Calculated properties

According to r²SCAN+rVV10, a free-standing (011) slab of polar orthorhombic (Pca21) HfO2 with 8 cation layers (c-axis polarization, 3 H2O added to each side of the slab, in-plane cell area 37 Å²) (remark: this method missed its lab check; includes the effect of the field from its faces' net charge; the bare film is only metastable) has a total-energy change on adsorption per H2O added to the pristine slab (negative if stabilizing) of -1.604 eV. According to r²SCAN ΔSCF on r²SCAN+rVV10 geometries, a C atom (in a molecule with no bond to the surface; bonded to O and Co; one of 6 alike) of intact adsorbed dicobalt hexacarbonyl tert-butylacetylene on α-cristobalite SiO2(101) with 4.9 single silanols per nm² (coverage 0.61 per nm²) (remark: not checked against measurements; less sure, as electrons probably drifted into a level that the hole pulls down) has a core-level C 1s binding-energy shift (relative to C bonded to O and Co in gaseous CCTBA, a mean over 6 such atoms) of -0.37 eV and a final-state (screening) part of the C 1s shift (relative to C bonded to O and Co in gaseous CCTBA, a mean over 6 such atoms) of -0.51 eV. At the LAK + defect scattering theory level, a vacant Ca site complexed with a Cl interstitial (Va_{Ca}–Cl_{i}) in Ca1 Si2 (space group R-3m, No. 166) (remark: not checked against measurements) shows a Δρ_0,avg/c in the dilute limit of 89.9 μΩ cm per at.%. According to HSE06, Ga_Hf defect near the interface between amorphous HfO2 and the amorphous InGaZnO4 beneath it (1.7 Å into the amorphous HfO2 from interface 2, at a site bonded to 6 O, Fermi level at the VBM of amorphous InGaZnO4, against α-Ga and hcp Hf) (remark: one site in one model; a hybrid's energy for a metal is a doubtful reference; not checked against measurements) has a defect formation energy in charge state +1 of 4.82 eV, a defect formation energy in charge state 0 of 7.00 eV and a defect formation energy in charge state -1 of 8.57 eV. At the HSE06 level, a Zn-for-Ga substitution complexed with a Fe-for-Ga substitution (Zn_{Ga}–Fe_{Ga}) in wurtzite GaN (space group P63mc, No. 186) (charge 0, spin 2, about C1 symmetry, nucleus: Fe with 4 N at 1.87 to 1.95 Å, part of the defect and with the most spin) shows an integrated spin magnetization in the atom's Voronoi volume of 3.837 electrons, an integrated s spin density inside the atomic PAW sphere of 0.019 electrons, a p-projected spin magnetization within the atom's PAW sphere of 0.072 electrons and a d-projected spin magnetization within the atom's PAW sphere of 3.661 electrons. At the ωB97M-V//ωB97X-D3(BJ) level, gaseous AsH(NEt2)2 (name: bis(diethylamino)arsine) (remark: the ion is at best metastable) shows an arsenic 4p content of the orbital containing the added electron in the relaxed negative ion of 57 %, a nitrogen 2p content of the orbital containing the added electron in the relaxed negative ion of 30 %, a hydrogen 1s content of the orbital containing the added electron in the relaxed negative ion of 4 % and a root-mean-square radius of the excess electron's orbital at the optimized anion geometry of 2.1 Å. At the ωB97X-D3(BJ) level, gaseous CrO2(OH)(OtBu)⁺ (doublet, cation of: (tert-butoxo)(hydroxo)dioxochromium) (remark: the ion is at best metastable) shows a Hirshfeld spin on the coordinated OH group of 0.00 and a net spin population on the t-butoxy moiety from Hirshfeld partitioning of 0.97. According to HSE06 on r²SCAN geometries, an O atom (bonded to 1 Ga and 3 Zn; 3.09 Å from the defect) at an O vacancy (charge 0; the missing O was bonded to 1 Ga and 3 Zn; nearest metals Ga at 1.5 Å, Zn at 1.6 Å, Zn at 2.7 Å, Zn at 2.8 Å and Zn at 3.1 Å) in a-GaZnO (Ga:Zn = 1:5) (remark: such values missed their lab check; a learned potential made the glass) has an oxygen-17 quadrupolar coupling C_Q of -2.60 MHz. According to r²SCAN+rVV10//rev-vdW-DF2, the elementary step HCl* → Cl* + H* on the Si-terminated NbSi2(10-12) surface bearing 5.2 pre-adsorbed Cl per nm² (periodic surface cell of 1.53 square nanometres) (remark: the same calculation in rev-vdW-DF2 missed its lab check on clean surfaces' barriers; the clean surface's value is doubtful) has a change in transition-state energy from the clean surface, with both energies relative to the gas of 0.17 eV. According to HSE06 on r²SCAN geometries, an O atom (bonded to 2 Ga and 1 Zn; 2.31 Å from the defect) at interstitial H (charge -1; as a hydroxyl; nearest metals Ga at 2.3 Å, Ga at 2.3 Å, Zn at 3.0 Å, Ga at 3.0 Å and Ga at 3.1 Å) in amorphous Ga-Zn oxide (Ga:Zn = 5:1) (remark: such values missed their lab check; a learned potential made the glass; the structure isn't a minimum in HSE06; metals trap two of the electrons) has an oxygen-17 quadrupolar coupling C_Q of 5.70 MHz. According to r²SCAN-D4/SMD//B3LYP-D4, the wet-etch reaction in which aqueous HF2⁻ breaks the Ge-Ge bond of germanium modeled as a Ge(OH)F2-GeH3 cluster (3 additional explicit H₂O, etchant at 1 mol L⁻¹, alternative pathway (associative) rather than the lowest found) (remark: this method missed its lab check; rough, as a constrained structure stands in for a saddle; ωB97M-V's barriers for Ge and SiGe are far above those from measured etch rates) has an overall free-energy barrier ΔG‡ (25 °C, largest climb from the reactants or any earlier minimum) of 121.8 kJ mol⁻¹. According to harmonic transition-state theory on r²SCAN+rVV10//rev-vdW-DF2, the reaction CF2* → CF* + F* on Rh(100) (remark: the same calculation in rev-vdW-DF2 missed its lab check on barriers) has a log10 k_f(200 °C) in s⁻¹ of 10.1, a log10 k_f(300 °C) in s⁻¹ of 10.5, a log10 k_f(400 °C) in s⁻¹ of 10.9 and a base-10 logarithm of the per-site reverse rate constant in s⁻¹ at 300 °C and unit coverages of 1.0. According to ωB97M-V//ωB97X-D3(BJ), the vapor-phase oxidative addition (OA) step RhH(CO)3 + H2S → RhH2(SH)(CO)3 (remark: this method missed its lab check on activation energies) has a H(TS) − H(separated reactants) at 298 K on the singlet (S = 0) surface of 35.1 kJ mol⁻¹. At the r²SCAN molecular dynamics level, the recoil ejection of AlCl from the surface of initially bare Al(100), then modified (added Cl: 3.1 per nm²) (kick along the outward normal to the group fragment of 1 Al and 1 Cl as a whole, which has 1 Al-Al and 2 Al-Cl bonds to the surface and whose Al lies 1.87 Å below the highest atom, 1.27 nm² cell at 0 K, one trajectory after a recoil of 5.009 eV) shows a rise of the fragment of 1 Al and 1 Cl (at 14.4 fs) of 0.55 Å, a rise of the fragment of 1 Al and 1 Cl (at 28.84 fs) of 1.04 Å, a rise of the fragment of 1 Al and 1 Cl (at 48.31 fs) of 1.57 Å, a rise of the fragment of 1 Al and 1 Cl (at 69.93 fs) of 2.00 Å, a rise of the fragment of 1 Al and 1 Cl (at 108.89 fs) of 2.52 Å and a rise of the fragment of 1 Al and 1 Cl (at 175.11 fs) of 3.02 Å. According to r²SCAN+rVV10, the reaction Si-O + HBr → Si-Br + H-O of one molecule with one Si-O bond in a-SiO_x with x = 1.75 (simulation cell: Si40O70) (one typical bond, r = 1.62 Å, θ(Si–O–Si) = 127°, nearest neighbors of attacked Si: 4 O, of leaving O: 2 Si) (remark: this method missed its lab check on reaction energies; the glass is a bond-switching model; the attacked bond doesn't fully break) has a ΔG_rxn (25 °C, each gas at 1 bar) of 1.94 eV, a ΔG_rxn (400 °C, each gas at 1 bar) of 2.52 eV and a ΔG_rxn (900 °C, each gas at 1 bar) of 3.27 eV. According to rev-vdW-DF2, C49-TiSi2(021), Si-terminated, with one Si at 5.1 Å depth replaced by Ru (a shortest, c intermediate, b longest axis) (remark: this method missed its lab check on pure metals; the real surface would probably be partly covered by its own adatoms) has an E_sub (Ru replacing Si, solid Ru and Si as references) of 0.83 eV.